Simulation summary

C15H14N4O4 [P-1] by r2SCAN+rVV10 => formation energy relative to the convex hull 407 meV per atom, energy of cohesion 4.88 eV atom⁻¹, crystal density 1.53 g/cm3